Simulation summary

FeNb$_3$Ta$_2$ (space group Cm) was studied in r2SCAN+rVV10 (remark: doubtful: it includes the strain energy of another functional's geometry), where its excess enthalpy over a mechanical mixture of C2/m Ta$_5$Fe and C2/m Nb$_5$Fe equals 16.59 meV/atom.